Calculated properties

tetragonal Zn5TiZr4 (110) surface (space group No. 123), 6.9 Å thin film by DFT (PBEsol) → surface energy per unit area 1.89 J/m^2
monoclinic AlB5N6 (100) surface (space group No. 5), 11.9 Å thin film by DFT (PBEsol) (remark: doubtful: the cell isn't fully relaxed) → surface energy per unit area 2.42 J/m^2
tetragonal ZnRh3Nb2 (110) surface (space group No. 123), 8.1 Å thin film by HSE06 hybrid DFT (remark: doubtful: it includes the strain energy of another functional's geometry) → surface energy per unit area 2.27 J/m^2
orthorhombic FeTlBr3 (001) surface (space group No. 62), 7.5 Å thin film by DFT (PBEsol) → surface energy per unit area 0.12 J/m^2